amorphous gallium-zinc oxide (5:1 Ga:Zn), Ga atom (bonded to 6 O at 1.89 to 2.13 Å), non-defective cell, melt-quench realization 7 / r2SCAN with semicore states (remark: such values missed their lab check; a learned potential made the glass) / ⁷¹Ga quadrupolar coupling constant C_Q -23.5 MHz
amorphous indium-gallium oxide (1:5 In:Ga), Ga atom (bonded to 5 O at 1.86 to 1.98 Å) (the lower in coupling of 2 such), non-defective cell, melt-quench realization 7 / LAK on r2SCAN geometries (remark: such values missed their lab check; a learned potential made the glass) / ⁷¹Ga quadrupolar coupling constant C_Q -16.3 MHz
amorphous form of Ga$_{2}$O$_{3}$, Ga atom (bonded to 4 O at 1.82 to 1.87 Å), non-defective cell, melt-quench realization 7 / r2SCAN with semicore states (remark: such values missed their lab check; a learned potential made the glass) / ⁷¹Ga quadrupolar coupling constant C_Q -15.7 MHz